Computed values

a (110)-oriented Ti<sub>3</sub>MoGa<sub>2</sub> surface (P4/mmm, no. 123) (9.0 Å film) was studied in HSEsol (remark: doubtful: it includes the strain energy of another functional's geometry), where its E<sub>surf</sub> equals 2.23 J/m^2.
A neutral Al vacancy (site 4 of 7) in Al7P4As3 (Cm) (42-atom cell) was studied in DFT-PBEsol (remark: doubtful: the moment doesn't fit the electron count, so bands are partly filled on this k-mesh), where its M<sub>tot</sub> per cell equals 1.475 μB and its max. atomic spin moment m<sub>s</sub> equals 0.241 μB.